Task: estimate the DFT (r2SCAN) result for the (001) surface of NiRh2 (Immm).
Answer: γ_surf 2.35 J/m^2

Q: What does r2SCAN+rVV10 give for the (110) facet of FeMn₃ (Immm, orthorhombic)?
A: The γ_surf is 2.47 J/m^2.

Task: estimate the DFT (r2SCAN) result for the (101̄0) facet of InSc₂N (P6₃/mmc, hexagonal).
Answer: γ_surf 1.21 J/m^2

Q: What does DFT (r2SCAN) give for the (112̄6) facet of V₃N₂ (R3̄c, rhombohedral)?
A: The γ_surf is 2.45 J/m^2.

Task: estimate the DFT (r2SCAN) result for the (101) facet of Cd₃Pt₂Ho₂ (Cmmm, orthorhombic).
Answer: γ_surf 0.89 J/m^2

Task: estimate the DFT (r2SCAN) result for the (101̄1) facet of NbLi₆CsO₆ (R3̄m, rhombohedral).
Answer: γ_surf 0.48 J/m^2

Q: What does r2SCAN+rVV10 give for the (001) facet of PbBaCl₂F₂ (P4/nmm, tetragonal)?
A: The γ_surf is 0.31 J/m^2.

Q: What does DFT (r2SCAN) give for the (011̄5) facet of Zr₂PTe (R3m, rhombohedral)?
A: The γ_surf is 0.77 J/m^2.

Q: What does DFT (r2SCAN) give for the (111̄) facet of petedunnite (ZnCaSi₂O₆) (C2/c, monoclinic)?
A: The γ_surf is 1.04 J/m^2.

Q: What does DFT (r2SCAN) give for the (011) facet of Mn₂BaO₄ (Pbcn, orthorhombic)?
A: The γ_surf is 0.56 J/m^2.

Task: estimate the r2SCAN+rVV10 result for the (100) facet of BiSbS₃ (Pnma, orthorhombic).
Answer: γ_surf 0.25 J/m^2

Task: estimate the DFT (r2SCAN) result for the (20-21) surface of Sc2ZnN (P63/mmc).
Answer: γ_surf 1.20 J/m^2

Q: What does r2SCAN+rVV10 give for the (100) facet of Sr₄LiB₃N₆ (Im3̄m, cubic)?
A: The γ_surf is 1.25 J/m^2.

Task: estimate the DFT (r2SCAN) result for the (103) facet of Rh₂ErSi₂ (I4/mmm, tetragonal).
Answer: γ_surf 1.77 J/m^2

Task: estimate the DFT (r2SCAN) result for the (21-30) surface of Ta2Fe3Ge (P63/mmc).
Answer: γ_surf 2.55 J/m^2

Q: What does r2SCAN+rVV10 give for the (130) surface of LiHgI3 (Cmc21) (remark: perhaps lowered by a distortion)?
A: The γ_surf is 0.21 J/m^2.

Q: What does DFT (r2SCAN) give for the (112) facet of Al₄Y₃ (Immm, orthorhombic)?
A: The γ_surf is 1.15 J/m^2.

Task: estimate the r2SCAN+rVV10 result for the (100) facet of ScGe₃Te₆ (P2₁/m, monoclinic).
Answer: γ_surf 0.20 J/m^2

Q: What does DFT (r2SCAN) give for the (201) facet of Zr₂Hf₃Si₄ (P4₁2₁2, tetragonal)?
A: The γ_surf is 2.11 J/m^2.

Q: What does DFT (r2SCAN) give for the (102) facet of HgCuAgSiTe₄ (I4̄, tetragonal)?
A: The γ_surf is 0.30 J/m^2.

Q: What does DFT (r2SCAN) give for the (111) facet of Sc₅Ge₂ (C2/c, monoclinic)?
A: The γ_surf is 1.33 J/m^2.

Q: What does DFT (r2SCAN) give for the (116) facet of Sn₃AgK (I4mm, tetragonal)?
A: The γ_surf is 0.47 J/m^2.

Q: What does DFT (r2SCAN) give for the (211) facet of AuCu3-type Ga₃Lu?
A: The γ_surf is 0.90 J/m^2.

Q: What does DFT (r2SCAN) give for the (112̄0) facet of HfFe6Ge6-type Mn₆GdGe₆?
A: The γ_surf is 1.36 J/m^2.

Task: estimate the DFT (r2SCAN) result for the (110) surface of chalcopyrite ZnGeP2 (I-42d).
Answer: γ_surf 0.89 J/m^2

Q: What does DFT (r2SCAN) give for the (110) facet of famatinite-type In₀.₂₅Ga₀.₇₅P (I4̄2m, tetragonal)?
A: The γ_surf is 0.85 J/m^2.

Q: What does r2SCAN+rVV10 give for the (10-11) surface of In3Te (R-3m)?
A: The γ_surf is 0.54 J/m^2.

Task: estimate the DFT (r2SCAN) result for the (312̄) facet of TaSc₄N₅ (C2/m, monoclinic).
Answer: γ_surf 1.46 J/m^2

Q: What does DFT (r2SCAN) give for the (100) facet of In₂Zn₅S₈ (I4̄m2, tetragonal)?
A: The γ_surf is 0.47 J/m^2.

Q: What does DFT (r2SCAN) give for the (310) facet of CsCl-type BeRh?
A: The γ_surf is 2.53 J/m^2.

Q: What does DFT (r2SCAN) give for the (100) facet of Sc₂ZnSe₄ (Fd3̄m, cubic)?
A: The γ_surf is 0.57 J/m^2.

Task: estimate the DFT (r2SCAN) result for the (011̄5) facet of Co₉Mg₂Ho (R3̄m, rhombohedral).
Answer: γ_surf 1.93 J/m^2